Within RPBE ΔSCF on r2SCAN+rVV10 geometries, a surface Co atom (bonded to 2 H and 9 Co; 0.1 Å above the adsorbate-free surface's top heavy atom; one of 2 alike) beside reacted H2 (split into 2 × H (on Co)) on bare Co(0001) (coverage 1.19 per nm²) (remark: its calibration, in a metal, may not carry over; other products may be lower; about the mean of a spin-split line) is found to have an E_B(Co 2p3/2) (E_F = 0, calibrated to one experimental line) of 778.14 eV.
A Co atom (bonded to 5 C and Co; one of 2 alike) of intact adsorbed dicobalt hexacarbonyl tert-butylacetylene on clean a-InGaZnO4 slab (at a coverage of 0.86/nm²) was studied in PBEsol ΔSCF on r2SCAN+rVV10 geometries (remark: its lab check passed, but had no case like this; one small patch, and a learned potential made the glass; its calibration, in a metal, may not carry over; less sure for a transition metal in a compound), where its Co 2p3/2 binding energy (referenced to the vacuum level of the adsorbate-free surface, calibrated to one measured line) equals 786.63 eV.